Computed values

compound & space group & theory & formation energy per atom [eV per atom] \\
\hline
orthorhombic HfV$_2$Si$_6$ & C222 & PET-OMAD-S (machine-learned potential) & -0.54 \\